DFT results

- CH2ClF (P21): rev-vdW-DF2 magnetic moment 0.00 μB per atom
- Bi3Te2S2 (C2/m): r²SCAN+rVV10 magnetic moment 0.00 μB per atom
- Si29C31 (Cm): r²SCAN magnetic moment 0.00 μB per atom
- YOI (P4/nmm): r²SCAN+rVV10 magnetic moment 0.00 μB per atom
- Mn2NiBe (P4/nmm): r²SCAN magnetic moment 0.11 μB per atom
- Li2PtGe (F-43m): r²SCAN magnetic moment 0.00 μB per atom
- MoReN (P63mc): GGA-PBEsol magnetic moment 0.00 μB per atom
- CuCo3O6 (C2/m): r²SCAN magnetic moment 0.20 μB per atom
- BaTaN2 (P4/nmm): GGA-PBEsol magnetic moment 0.00 μB per atom
- RhTa9O24 (P1): r²SCAN+rVV10 magnetic moment 0.00 μB per atom
- V2O5 (P21/c): r²SCAN+U magnetic moment 0.00 μB per atom
- RbKHfTaON3 (Pbca): r²SCAN magnetic moment 0.00 μB per atom
- Rb7NbBi2Sb2 (P21): r²SCANh magnetic moment 0.00 μB per atom
- Y3C2 (P-3m1): optB86b-vdW magnetic moment 0.00 μB per atom
- Ti3TaFe2NiIrAs4 (P2221): r²SCAN magnetic moment 0.00 μB per atom
- MnBe6C2N2 (R-3m): r²SCAN magnetic moment 0.00 μB per atom
- PbHfN2 (R-3m): r²SCAN+rVV10 magnetic moment 0.00 μB per atom
- CaBi2O6 (P-31m): r²SCAN+rVV10 magnetic moment 0.00 μB per atom
- HgIn4P5 (I-4): r²SCAN+rVV10 magnetic moment 0.00 μB per atom
- Nb3WTe6Se2 (Imm2): vdW-DF3-opt2 magnetic moment 0.00 μB per atom
- LiYCd2Te4 (P3m1): r²SCAN+rVV10 magnetic moment 0.00 μB per atom
- Co2AlB2 (I4/mmm): r²SCAN magnetic moment 0.00 μB per atom
- Pd5AgHg2 (P4/mmm): r²SCAN magnetic moment 0.00 μB per atom
- LiAl3Si6 (Pmma): GGA-PBEsol magnetic moment 0.00 μB per atom